DFT results

With PBEsol, we obtain for CsC8 (P6/mmm) a cell volume per atom of 13.9 Å³/atom.
Calculations on an As dopant on a Si site in ordered Ge0.75Si0.25 (R3m) (substituted fraction x = 1/7) with PBEsol (remark: doubtful) yield a substitution energy of 0.51 eV.
Calculations on a cadmium(II) sulfide(10-10) slab (P6_3/mmc) (6.6 Å thick film) with GLLB-SC yield a calculated E_g^dir of 1.753 eV. In experiments on bulk CdS (wurtzite, P63mc), the band gap is 2.5 eV.
Calculations on a CuAu(100) slab (Pmmn) (8.4 Å thick film) with PBEsol yield an average nearest-neighbor distance ⟨d_NN⟩ of 2.550 Å, a film thickness (nucleus to nucleus) of 7.018 Å and a shortest nearest-neighbor distance of 2.481 Å.
With PBE, we obtain for Pb substituting for Al (next to 1 Cu and 3 Ru) in RuCuAl4 (R-3m) (1 in 16) (remark: doubtful: the average over energy may be far from the value at the Fermi level itself, and can even change the other way) a mean density of states in a window of roughly ±0.4 eV centred on E_F of 0.378 states/eV per atom.
Calculations on ordered Si0.75Ge0.25O2 (C2) with PBE (remark: doubtful) yield a c-axis lattice parameter of 7.105 Å and a Ge–neighbour distance averaged over the 4 closest atoms of 1.754 Å.
With HSE06@PBE, we obtain for an AlB3N2P2(010) slab (Cm) (4.6 Å thick film) an E_vac − E_CBM of 4.55 eV.
With SevenNet-l3i5 (machine-learned potential), we obtain for an ordered Hf0.5Zr0.5N(010) slab (C2/m) (6.4 Å thick film) a surface energy σ of 1.95 J m-2.
Calculations on a two-dimensional structure of Bi2TeSe2 (C2/m) (N = 2 layers) with PBE+D3(BJ) yield a directional harmonic mean hole mass ⟨1/m_h*⟩⁻¹ of 0.359 m0.
Calculations on a two-dimensional structure of ordered Hf0.5Zr0.5S1.5Te0.5 (Cm) (1 monolayer) with r²SCAN+D3(BJ) yield a formation energy from the elements of -1.58 eV per atom.
With LDA, we obtain for a C11b AlCr2(100) slab (I4/mmm) (4.4 Å thick film) (remark: doubtful) a calculated E_g of 0.00 eV.
Calculations on a HfZnO3(11-20) slab (R3c) (10.6 Å thick film) with PBEsol yield an E_vac − E_CBM of 3.88 eV.
With PBE, we obtain for RuCu2Sc3 (P-3m1) a formation energy from the elements of -0.39 eV per atom.
With rev-vdW-DF2, we obtain for a two-dimensional structure of ordered GeS0.5Se0.5 (Pmc2_1) (1 monolayer) an average nearest-neighbor distance ⟨d_NN⟩ of 2.468 Å, a separation of the outermost nuclei along the surface normal of 2.504 Å, a length of lattice vector a of 3.832 Å and a unit-cell parameter b of 4.283 Å.
Calculations on a Sb dopant on a Ge site in ordered Sn0.5Ge0.5O2 (Cmmm) (substituted fraction x = 1/4) with PBE yield a length of lattice vector a of 6.644 Å, a unit-cell parameter b of 6.734 Å, a c-axis lattice parameter of 3.144 Å, a mean dopant-site bond length (CN = 6) of 2.048 Å and a ΔV_atom/V_atom of 5.083 %.
Calculations on a trigonal tellurium(0001) slab (6.0 Å thick film) with HSE06 yield a calculated E_g of 0.87 eV. When bulk Te (P3121) is measured, the band gap is 0.33 eV (298 K).